Calculated properties

Q: What does HSE06 give for magnesium replacing hafnium next to tantalum replacing hafnium (Mg_Hf–Ta_Hf) in ferroelectric orthorhombic hafnium(IV) oxide (charge -2, spin 1/2, about C1 symmetry, nucleus: Ta with 7 O at 1.94 to 2.40 Å, part of the defect and with the most spin) (remark: the electron may be partly the host's own)?
A: The site spin magnetisation (Voronoi-cell integration) is 0.709 electrons, the PAW-sphere s spin population of the atom is 0.099 electrons, the Np↑ − Np↓ in the atom's PAW sphere is 0.001 electrons, the d-projected spin magnetization within the atom's PAW sphere is 0.699 electrons and the Nf↑ − Nf↓ in the atom's PAW sphere is 0.001 electrons.

Q: What does r2SCAN on HSE06 geometries give for magnesium replacing silicon next to vanadium replacing silicon in 4H-carborundum (4H polytype, charge -2, spin 1/2, on the quasi-cubic site of Si and the quasi-cubic site of Si, about C1 symmetry, nucleus: C with 2 Si at 1.81 to 1.82 Å, 1 V at 1.85 Å and 1 Mg at 2.11 Å, 1.85 Å from the atom with the most spin)?
A: The site spin magnetisation (Voronoi-cell integration) is -0.054 electrons.